First-principles data

Within r2SCAN, CeNi₂Al₃ (space group P6/mmm, no. 191) is found to have a mass per unit volume of 5.83 g/cm^3, a formation energy ΔE_cp relative to the most competing phases of 12 meV/atom, an E_coh of 4.62 eV per atom and a DOS at E_F of 0.66 per eV per atom.
Within PBE, Mg2(BH4)3H (space group R32) is found to have a formation energy from the elements of -0.21 eV per atom.